Calculations on a (110)-oriented surface of Rh<sub>2</sub>TeZn (I4/mmm) with r2SCAN yield a surface energy of 0.32 J/m².
With r²SCAN+rVV10, we obtain for a (100)-oriented surface of SSeZn<sub>2</sub> (P-4m2) a surface energy of 0.61 J/m².
With r2SCAN, we obtain for a (001)-oriented surface of AcAlO<sub>6</sub>SrTi (P4<sub>2</sub>/mmc) a surface energy of 1.51 J/m².
With r2SCAN, we obtain for a (0001)-oriented surface of AcAl<sub>2</sub> (P6/mmm) a surface energy of 1.20 J/m².
Calculations on a (101)-oriented surface of niobyl phosphate (P2<sub>1</sub>2<sub>1</sub>2<sub>1</sub>) with r²SCAN+rVV10 (remark: perhaps lowered by a distortion) yield a surface energy of 1.09 J/m².
With r²SCAN+U, we obtain for a (011)-oriented surface of HO<sub>5</sub>TiV (P2<sub>1</sub>/c) a surface energy of 0.58 J/m².
Calculations on the (100) surface of Cu5Zn8 (I-43m) with r2SCAN yield a surface energy of 1.49 J/m².
Calculations on a (100)-oriented surface of disilicon dinitride oxide (Aea2) with r2SCAN yield a surface energy of 2.35 J/m².
Calculations on the (21-31) surface of YAl3Te6 (P-31c) with r²SCAN+rVV10 yield a surface energy of 0.38 J/m².
Calculations on a (001)-oriented surface of Ba<sub>2</sub>Cu<sub>4</sub>Os<sub>2</sub>P<sub>5</sub> (I4/mmm) with PBEsol yield a surface energy of 0.74 J/m².
With r²SCAN+rVV10, we obtain for a (100)-oriented surface of PdSSb (Pca2<sub>1</sub>) a surface energy of 0.61 J/m².
Calculations on a (110)-oriented surface of osmium digermanide (C2/m) with r²SCAN+rVV10 yield a surface energy of 1.69 J/m².